Simulation summary

Sc2O2ClBr (Pmm2), sheet, 2 layers by rVV10 => me* 1.21 m_e
Ba4ZrTa2RuO12 (R-3m) by DFT-HSE06 => me* 0.89 m_e